DFT results

Formula  Symmetry  System  Method  Remark  Surface energy [J/m2]
Pd6CuAl2  Fmmm  (001) facet, 6.1 Å thick film  DFT-LDA  doubtful: it includes the strain energy of another functional's geometry  1.97
SnGe2Se2Te  Cmc21  (100) surface, 8.7 Å film  vdW-DF2  doubtful: it includes the strain energy of another functional's geometry  0.22
Sr4CaTe5  I4/mmm  (110) facet, 6.6 Å thick film  DFT-LDA  doubtful: it includes the strain energy of another functional's geometry  0.42
TaRuSi  Pnma  (010) facet, 3.8 Å thick film  DFT (PBEsol)  -  2.80